Simulation summary

crystal & method & remark & ΔrE for separately adsorbed species [eV] \\
\hline
detachment of CH2CHCH from surface-bound Ru(CH2CHCH), with both CH2CHCH and Ru staying adsorbed, on Ru(0001) & optB88-vdW//rev-vdW-DF2 & this method puts whole depositions too far uphill & -0.10 \\
the reaction Mo(CH2CHCHCH2)(CH2CHCHCH)* → Mo(CH2CHCHCH2)* + CH2CHCHCH* on Mo(110) & optB88-vdW//rev-vdW-DF2 & this method puts whole depositions too far uphill & -0.11 \\